{"formula": "non-crystalline In-Ga oxide of metal composition In:Ga = 1:1", "case": "O atom (bonded to 1 In and 2 Ga; 1.85 Å from the defect) at interstitial H (charge +1; as a hydroxyl; nearest metals In at 2.6 Å, Ga at 2.8 Å, In at 2.8 Å, Ga at 3.0 Å and Ga at 3.0 Å)", "xc": "DFT (r2SCAN)", "remark": "not checked against measurements; a learned potential made the glass; without the cell's charged background, about 0.2 eV higher per unit of positive charge; with the core hole its sign may differ", "O 1s BE shift (initial state only) vs. mean O BE of the defect-free film [eV]": 0.44, "O 1s BE shift (initial state only, same atom, defective minus pristine) [eV]": 0.38}
{"formula": "amorphous InGaZnO4 of low density (5.53 g/cm³)", "case": "O atom (bonded to 1 Ga and 2 Zn; 3.78 Å from the defect) at interstitial H (charge -1; as H on metal; nearest metals Zn at 1.7 Å, Zn at 1.9 Å, Zn at 2.1 Å, Ga at 2.7 Å and Zn at 2.7 Å)", "xc": "DFT (r2SCAN)", "remark": "not checked against measurements; a learned potential made the glass; usually not the lowest form at this charge; without the cell's charged background, about 0.2 eV higher per unit of positive charge; with the core hole its sign may differ", "O 1s BE shift (initial state only) vs. mean O BE of the defect-free film [eV]": -0.33, "O 1s BE shift (initial state only, same atom, defective minus pristine) [eV]": -0.14}
{"formula": "amorphous mixed oxide of indium, gallium and zinc in the atomic proportions 1:1:4", "case": "O atom (bonded to 1 In and 3 Zn; 3.58 Å from the defect) at interstitial H (charge +1; as a hydroxyl; nearest metals Zn at 2.4 Å, Zn at 2.4 Å, Zn at 2.5 Å, Zn at 2.7 Å and Zn at 2.8 Å)", "xc": "DFT (r2SCAN)", "remark": "not checked against measurements; a learned potential made the glass; without the cell's charged background, about 0.2 eV higher per unit of positive charge; with the core hole its sign may differ", "O 1s BE shift (initial state only) vs. mean O BE of the defect-free film [eV]": -0.36, "O 1s BE shift (initial state only, same atom, defective minus pristine) [eV]": -0.06}
{"formula": "amorphous mixed oxide of indium, gallium and zinc in the atomic proportions 4:2:3", "case": "O atom (bonded to 1 Ga and 2 Zn; 2.65 Å from the defect) at interstitial H (charge +1; as a hydroxyl; nearest metals Zn at 2.4 Å, Zn at 2.5 Å, Ga at 2.6 Å, In at 2.7 Å and In at 2.8 Å)", "xc": "DFT (r2SCAN)", "remark": "not checked against measurements; a learned potential made the glass; without the cell's charged background, about 0.2 eV higher per unit of positive charge; with the core hole its sign may differ", "O 1s BE shift (initial state only) vs. mean O BE of the defect-free film [eV]": -0.05, "O 1s BE shift (initial state only, same atom, defective minus pristine) [eV]": 0.04}